{"compound": "a-In–Ga–Zn–O with cation ratio In:Ga:Zn = 1:1:2", "system": "O atom (bonded to 1 Ga and 2 Zn at 1.85 to 1.93 Å), pristine structure from quench run 1", "method": "DFT (r2SCAN)", "remark": "such values missed their lab check; a learned potential made the glass", "quadrupole coupling C_Q of ¹⁷O [MHz]": 4.28, "field-gradient asymmetry η": 0.32}
{"compound": "reduced-density amorphous InGaZnO4 (ρ = 5.53 g cm⁻³)", "system": "O atom (bonded to 1 In and 2 Ga; 2.72 Å from the defect) at interstitial H (charge +1; as a hydroxyl; nearest metals In at 2.7 Å, In at 2.7 Å, Ga at 2.9 Å, In at 3.6 Å and Ga at 4.0 Å)", "method": "LAK on r²SCAN geometries", "remark": "such values missed their lab check; a learned potential made the glass", "quadrupole coupling C_Q of ¹⁷O [MHz]": -4.60}
{"compound": "amorphous In-Ga-Zn oxide (In:Ga:Zn = 3:1:1)", "system": "O atom (bonded to 2 In and 1 Zn; 3.55 Å from the defect) at an O vacancy (charge +2; the missing O was bonded to 2 In and 1 Zn; nearest metals In at 2.6 Å, In at 2.6 Å, Zn at 2.9 Å, Ga at 3.1 Å and In at 3.5 Å)", "method": "HSE06 on r²SCAN geometries", "remark": "such values missed their lab check; a learned potential made the glass; includes a lasting rearrangement of the glass", "quadrupole coupling C_Q of ¹⁷O [MHz]": 5.32}
{"compound": "a-In–Ga–Zn–O with cation ratio In:Ga:Zn = 5:1:3", "system": "O atom (bonded to 2 In and 2 Zn; 3.51 Å from the defect) at an O vacancy (charge 0; the missing O was bonded to 3 In and 1 Zn; nearest metals In at 1.7 Å, In at 1.9 Å, Zn at 2.2 Å, In at 2.7 Å and In at 3.5 Å)", "method": "HSE06 on r²SCAN geometries", "remark": "such values missed their lab check; a learned potential made the glass", "quadrupole coupling C_Q of ¹⁷O [MHz]": -3.59}
{"compound": "a-In–Ga–Zn–O with cation ratio In:Ga:Zn = 1:2:1", "system": "O atom (bonded to 2 Ga and 1 Zn; 3.80 Å from the defect) at interstitial H (charge -1; as H on metal; nearest metals Ga at 1.5 Å, Ga at 2.7 Å, In at 2.8 Å, Ga at 3.0 Å and Ga at 3.0 Å)", "method": "LAK on r²SCAN geometries", "remark": "such values missed their lab check; a learned potential made the glass; usually not the lowest form at this charge; includes a lasting rearrangement of the glass", "quadrupole coupling C_Q of ¹⁷O [MHz]": 5.31}
{"compound": "a-In–Ga–Zn–O with cation ratio In:Ga:Zn = 4:1:1", "system": "O atom (bonded to 2 In and 1 Ga; 2.85 Å from the defect) at an O vacancy holding one H (charge +1; as H on metal; the missing O was bonded to 4 In; nearest metals In at 2.0 Å, In at 2.1 Å, In at 2.2 Å, In at 2.8 Å and In at 3.7 Å)", "method": "HSE06 on r²SCAN geometries", "remark": "such values missed their lab check; a learned potential made the glass", "quadrupole coupling C_Q of ¹⁷O [MHz]": 2.79}
{"compound": "a-In–Ga–Zn–O with cation ratio In:Ga:Zn = 2:1:2", "system": "O atom (bonded to 2 In and 1 Zn; 2.91 Å from the defect) at interstitial H (charge -1; as H on metal; nearest metals Zn at 1.7 Å, Zn at 1.7 Å, In at 2.7 Å, In at 3.2 Å and Zn at 3.4 Å)", "method": "LAK on r²SCAN geometries", "remark": "such values missed their lab check; a learned potential made the glass; usually not the lowest form at this charge", "quadrupole coupling C_Q of ¹⁷O [MHz]": -2.62}
{"compound": "amorphous In-Ga oxide (In:Ga = 1:1)", "system": "O atom (bonded to 2 In and 1 Ga; to 3 In and 1 Ga without the defect; 3.96 Å from the defect) at interstitial H (charge -1; as a hydroxyl; nearest metals In at 2.4 Å, Ga at 2.5 Å, In at 2.5 Å, In at 2.7 Å and Ga at 3.0 Å)", "method": "HSE06 on r²SCAN geometries", "remark": "such values missed their lab check; a learned potential made the glass; metals trap two of the electrons, and in HSE06 such forms are almost never as stable as charge +1; includes a lasting rearrangement of the glass", "quadrupole coupling C_Q of ¹⁷O [MHz]": 4.95}
{"compound": "amorphous In-Ga-Zn oxide (In:Ga:Zn = 2:2:1)", "system": "O atom (bonded to 2 In, 1 Ga and 1 Zn at 2.02 to 2.20 Å), defect-free, quenched sample 7", "method": "LAK on r²SCAN geometries", "remark": "such values missed their lab check; a learned potential made the glass", "quadrupole coupling C_Q of ¹⁷O [MHz]": 2.73}
{"compound": "amorphous In-Ga-Zn oxide (In:Ga:Zn = 1:3:2)", "system": "O atom (bonded to 1 Ga and 2 Zn; 3.36 Å from the defect) at interstitial H (charge -1; as a hydroxyl; nearest metals Zn at 2.4 Å, Zn at 2.5 Å, Ga at 2.5 Å, Zn at 2.8 Å and In at 3.1 Å)", "method": "DFT (r2SCAN)", "remark": "such values missed their lab check; a learned potential made the glass; metals trap two of the electrons, and in HSE06 such forms are almost never as stable as charge +1; includes a lasting rearrangement of the glass", "quadrupole coupling C_Q of ¹⁷O [MHz]": 3.36, "field-gradient asymmetry η": 0.86}